Calculations on an unsupported (0001) film of hexagonal (P-3m1) La2O3, 6 cation layers thick (indexed with a 3.9 × 3.9 × 6.1 Å unit cell, 2×2 lateral cell, unpassivated faces, 2 Sr at La sites plus 1 vacant O site per 53 Å² cell, dopants in the next-to-outermost cation layer) with r²SCAN+rVV10 (remark: not checked against measurements) yield a mean bond-vector displacement upon doping in cation plane 1 from the face nearest the dopants of 0.16 angstrom, a mean bond-vector displacement upon doping in cation plane 2 from the face nearest the dopants of 0.45 angstrom, a mean bond-vector displacement upon doping in cation plane 3 from the face nearest the dopants of 0.26 angstrom, a mean bond-vector displacement upon doping in cation plane 4 from the face nearest the dopants of 0.05 angstrom, a mean bond-vector displacement upon doping in cation plane 5 from the face nearest the dopants of 0.01 angstrom and a mean bond-vector displacement upon doping in cation plane 6 from the face nearest the dopants of 0.01 angstrom.

With r²SCAN+rVV10, we obtain for an isolated slab with 6 metal-atom layers built from bulk P42/nmc HfO2 in the (101) orientation (orientation indexed to a 3.6 × 3.6 × 5.2 Å cell, clean slab, 1 substitutional Zr at Hf sites in each 45 Å² lateral cell, dopants in cation layer 1 from the surface) (remark: not checked against measurements; the doped film is only metastable) a mean bond-vector displacement upon doping in cation plane 1 from the face nearest the dopants of 0.03 angstrom, a mean bond-vector displacement upon doping in cation plane 2 from the face nearest the dopants of 0.01 angstrom, a mean bond-vector displacement upon doping in cation plane 3 from the face nearest the dopants of 0.01 angstrom, a mean bond-vector displacement upon doping in cation plane 4 from the face nearest the dopants of 0.00 angstrom, a mean bond-vector displacement upon doping in cation plane 5 from the face nearest the dopants of 0.00 angstrom and a mean bond-vector displacement upon doping in cation plane 6 from the face nearest the dopants of 0.00 angstrom.

Calculations on a free-standing (100) film of 6 cation layers cut from polar orthorhombic (Pca21) HfO2 (polar axis c, 1×2 cell, bare, doped with 1 N for O and 1 F for O per 51 Å² cell, dopants in the middle layers) with r²SCAN+rVV10 (remark: not checked against measurements; the doped film is only metastable) yield a mean change on doping in the bond vectors of cation layer 1, counted from the surface, mean of both faces of 0.01 angstrom, a mean change on doping in the bond vectors of cation layer 2, counted from the surface, mean of both faces of 0.04 angstrom and a mean change on doping in the bond vectors of cation layer 3, counted from the surface, mean of both faces of 0.09 angstrom.

Calculations on a substrate-free Hf0.5Zr0.5O2 film 6 cation layers thick, cut parallel to the (-111) plane of the monoclinic P21/c crystal (alternating Hf and Zr planes, bare slab, 1 Mg replacing Hf plus 1 O vacancy per 44 Å² in-plane cell, dopants one cation layer below the surface) with r²SCAN+rVV10 (remark: not checked against measurements; includes a move of the O vacancy to the surface) yield a mean bond-vector displacement upon doping in cation plane 1 from the face nearest the dopants of 0.81 angstrom, a mean bond-vector displacement upon doping in cation plane 2 from the face nearest the dopants of 0.34 angstrom, a mean bond-vector displacement upon doping in cation plane 3 from the face nearest the dopants of 0.15 angstrom, a mean bond-vector displacement upon doping in cation plane 4 from the face nearest the dopants of 0.07 angstrom, a mean bond-vector displacement upon doping in cation plane 5 from the face nearest the dopants of 0.04 angstrom and a mean bond-vector displacement upon doping in cation plane 6 from the face nearest the dopants of 0.03 angstrom.